Computed values

PBE0-D3(BJ)/SMD//B3LYP-D4 gives Si–Si bond scission by OH⁻ in water for the silicon model cluster Si(SiH3)2(OH)–SiH3 (associative pathway, 2 additional explicit waters, etchant concentration 1 mol/L) (remark: this method missed its lab check) a Gibbs free energy change from the separated reactants to the product complex at 25 °C of -83.4 kJ mol⁻¹.
ωB97M-V/C-PCM//B3LYP-D4 gives breaking of the Si–O bond in the SiO2 model compound Si(OH)2F-OSiH3 by HF combined with H3PO4 under aqueous conditions (with 3 extra water molecules treated explicitly, 1 mol L⁻¹ preassembled etchant, via an associative pathway) (remark: this method missed its lab check) a Gibbs free energy change from the separated reactants to the product complex at 25 °C of 25.4 kJ mol⁻¹.
r²SCAN-D4/SMD//B3LYP-D4 predicts that the aqueous cleavage of the Si-O bond of Si(OH)2F-OSi(OH)3 (a cluster model of SiO2) by acid hydrolysis with H3O⁺ (6 further explicit waters, etchant at 1 mol/L, associative path) (remark: this method missed its lab check; probably too high, as the hydronium must stay beside the bond) has a Gibbs free energy change from the separated reactants to the product complex at 25 °C of 17.6 kJ mol⁻¹.
PBE0-D3(BJ)/SMD//B3LYP-D4 gives the aqueous cleavage of the Si-O bond of Si(OH)2F-OSi(OH)3 (a cluster model of SiO2) by water (6 further explicit waters, in pure water, associative path) (remark: this method missed its lab check) a Gibbs free energy change from the separated reactants to the product complex at 25 °C of 3.9 kJ mol⁻¹.
LC-ωPBE-D3(BJ)/SMD//B3LYP-D4 predicts that the aqueous cleavage of the Si-O bond of SiF3-OSi(OH)F2 (a cluster model of SiO2) by HF (3 further explicit waters, etchant at 1 mol/L, associative path) (remark: this method missed its lab check) has a Gibbs free energy change from the separated reactants to the product complex at 25 °C of 1.5 kJ mol⁻¹.
LC-ωPBE-D3(BJ)/SMD//B3LYP-D4 predicts that aqueous In-O scission with HF2⁻ as the etching species (In(OH)F(H2O)-OIn(OH)2(H2O) cluster for In2O3) (explicit solvation by 3 further H2O, 1 mol dm⁻³ etchant, mechanism in which the metal first coordinates the new ligand) (remark: this method missed its lab check; includes the metal's uptake of water; the metal may hold too few waters; forms with a further bridge, which can be much lower, were left out) has a Gibbs free energy change from the separated reactants to the product complex at 25 °C of -56.4 kJ mol⁻¹.
ωB97M-V/SMD//B3LYP-D4 predicts that the rupture of the Hf–N bond of Hf(OH)3-NH2 (a molecular model of the oxidised surface of hafnium nitride) by the HF2⁻ anion in water (explicit solvation by 3 further H2O, 1 mol dm⁻³ etchant, mechanism in which the metal first coordinates the new ligand) (remark: this method missed its lab check; includes the metal's uptake of water; the metal may hold too few waters) has a Gibbs free energy change from the separated reactants to the product complex at 25 °C of -174.4 kJ mol⁻¹.
ωB97M-V/C-PCM//B3LYP-D4 predicts that the aqueous cleavage of the Sc-O bond of ScF2(H2O)-OSc(OH)2(H2O) (a cluster model of Sc2O3) by F⁻ (3 further explicit waters, etchant at 1 mol/L, a path on which the metal first binds the new group) (remark: this method missed its lab check; includes the metal's uptake of water; the metal may hold too few waters; forms with a further bridge, which can be much lower, were left out) has a Gibbs free energy change from the separated reactants to the product complex at 25 °C of -121.2 kJ mol⁻¹.
r²SCAN-D4/SMD//B3LYP-D4 predicts that the aqueous cleavage of the Si-O bond of SiF3-OSi(OH)3 (a cluster model of SiO2) by H3PO4 with H3O⁺ (3 further explicit waters, etchant at 1 mol/L, its parts already together, associative path) (remark: this method missed its lab check) has a Gibbs free energy change from the separated reactants to the product complex at 25 °C of 29.5 kJ mol⁻¹.
ωB97M-V/C-PCM//B3LYP-D4 predicts that aqueous Sc-O scission with OH⁻ as the etching species (Sc(OH)2(H2O)-OSc(OH)2(H2O) cluster for Sc2O3) (3 additional explicit water molecules, 1 M etchant, hydrolysis) (remark: this method missed its lab check; includes the metal's uptake of water; the metal may hold too few waters; forms with a further bridge, which can be much lower, were left out) has a Gibbs free energy change from the separated reactants to the product complex at 25 °C of -96.4 kJ mol⁻¹.
LC-ωPBE-D3(BJ)/SMD//B3LYP-D4 predicts that aqueous Hf-O scission with HF2⁻ as the etching species (Hf(OH)3-OHf(OH)3 cluster for HfO2) (explicit solvation by 6 further H2O, 1 mol dm⁻³ etchant, mechanism in which the metal first coordinates the new ligand) (remark: this method missed its lab check; includes the metal's uptake of water; the metal may hold too few waters; forms with a further bridge, which can be much lower, were left out) has a Gibbs free energy change from the separated reactants to the product complex at 25 °C of -177.4 kJ mol⁻¹.
r²SCAN-D4/SMD//B3LYP-D4 predicts that water-induced Si–O bond scission in aqueous Si(OSiH3)F2-OSiH3 (a molecular model of SiO2) (associative path, 1 extra explicit water, pure water) (remark: this method missed its lab check) has a Gibbs free energy change from the separated reactants to the product complex at 25 °C of 20.9 kJ mol⁻¹.
r²SCAN-D4/SMD//B3LYP-D4 gives the aqueous cleavage of the Si-O bond of Si(OH)3-OGe(OH)3 (a cluster model of SiGe's oxide) by HF with H3PO4 (with 3 extra water molecules treated explicitly, 1 mol L⁻¹ preassembled etchant, via an associative pathway) (remark: this method missed its lab check) a Gibbs free energy change from the separated reactants to the product complex at 25 °C of -17.6 kJ mol⁻¹.